Calculated properties

r²SCAN+rVV10 gives tetragonal Ca₄Pt₃Bi₈ in P4̄m2 a mean Bader basin volume (Ca) of 14.4 Å³, a mean Bader basin volume (Pt) of 25.5 Å³ and a mean Bader basin volume (Bi) of 34.1 Å³.
r2SCAN predicts that monoclinic Mg₈AgSn₂ in C2/m has a mean Bader basin volume (Mg) of 9.6 Å³, a mean Bader basin volume (Ag) of 56.8 Å³ and a mean Bader basin volume (Sn) of 55.7 Å³.
r2SCAN predicts that tetragonal Ti₂Pt₂Zn in P4/mbm has a mean Bader basin volume (Ti) of 9.7 Å³, a mean Bader basin volume (Pt) of 22.6 Å³ and a mean Bader basin volume (Zn) of 16.3 Å³.
r2SCAN predicts that tetragonal Y₂VIr₄Si₃ in P4̄m2 has a mean Bader basin volume (Y) of 14.4 Å³, a mean Bader basin volume (V) of 10.4 Å³, a mean Bader basin volume (Ir) of 23.7 Å³ and a mean Bader basin volume (Si) of 11.2 Å³.